monoclinic C12H8B2I2 [C2/m]
functional: r²SCAN+rVV10
conduction-band effective mass at 2° from the c axis: 0.60 m_e
electron effective mass m_e* along the b direction: 2.1 m_e
m_n* at 2° to the bc-plane normal: 4.3 m_e